First-principles data

At the r²SCAN+rVV10 level, NH2 adsorbed on fluorinated bixbyite In2O3(111), with 10.1 F per nm² (coverage 0.56 per nm², intact) (remark: a self-trapped state could be lower; the gap nearly closes, so it's sensitive to the cell and method; one of several forms of this termination; a bond of the surface opens) shows a nonlocal dispersion term of the adsorption energy of -0.17 eV, a zero-point energy change on adsorption of 0.28 eV and a highest harmonic wavenumber of the adsorbate of 3470 cm-1.